Computed values

HiPr-amd adsorbed on Al-terminated Ni2Al3(10-11), HiPr-amd: N,N'-diisopropylacetamidine by detailed balance with unit sticking on optB88-vdW//rev-vdW-DF2 (remark: the same calculation in rev-vdW-DF2 missed its lab check on binding energies) -> log10 of the desorption rate constant in s⁻¹ at 200 °C -4.5, log10 of the desorption rate constant in s⁻¹ at 300 °C -0.1, log10 of the desorption rate constant in s⁻¹ at 400 °C 2.9
ring-closed C(CH2CH3)CH2CH2CH2CH adsorbed on the aluminum-terminated (100) face of NiAl by detailed balance with unit sticking on r2SCAN+rVV10//rev-vdW-DF2 (remark: the same calculation in rev-vdW-DF2 missed its lab check on binding energies) -> log10 of the desorption rate constant in s⁻¹ at 200 °C -0.8, log10 of the desorption rate constant in s⁻¹ at 300 °C 2.5, log10 of the desorption rate constant in s⁻¹ at 400 °C 4.8